Simulation summary

compound  system  functional  remark  frequency of the a-polarised soft phonon [1/cm]  frequency of the b-polarised soft phonon [1/cm]  wavenumber of the soft transverse optical phonon polarised along c [1/cm]  soft-mode dielectric strength normalised to the sum over all polar phonons (E ∥ a)  fractional soft-mode contribution to ε_ion along b  relative weight of the soft mode in the phonon part of the permittivity (E ∥ c)
Be-substituted rocksalt MgO (1 Be_Mg per 16-f.u. cell)  (111) film at -1% biaxial strain, space group Cm, pseudocubic axes a ≤ b ≤ c  LDA  the same calculation in r2SCAN+rVV10 missed its lab check; r2SCAN+rVV10 missed a lab check of how strain shifts anatase's soft mode  402  402  376  0.13  0.13  0.12
rutile-phase TiO2 containing 1 Sr in place of Ti and 1 vacant O site per 16 formula units  lowest-energy arrangement identified, zero stress, space group Cm (No. 8), axes of the ideal rutile cell with a ≤ b  LDA  the same calculation in r2SCAN+rVV10 missed its lab check; the rutile cell is partly reconstructed; the rutile cell can't hold a distortion that may lower it; the cell is polar, so this may be a frozen ferroelectric's response; undoped rutile TiO2 comes out much too soft  68  68  67  0.16  0.16  0.45
perovskite SrTiO3 with 4 Y for Sr and 4 Al for Ti in 8 formula units  one quasi-random cell, stress-free, space group P1, pseudocubic axes a ≤ b ≤ c  LDA  the same calculation in r2SCAN+rVV10 missed its lab check; the cell is polar, so this may be a frozen ferroelectric's response; omits the quantum motion that keeps real SrTiO3 non-polar  147  212  75  0.24  0.11  0.20
Ti-site-substituted CaTiO3 in the perovskite structure (4 Zr per 8 f.u.)  single SQS, zero stress, space group P1, pseudocubic axes with a ≤ b ≤ c  r²SCAN+rVV10  this method missed its lab check; the cell is polar, so this may be a frozen ferroelectric's response  76  201  109  0.43  0.14  0.08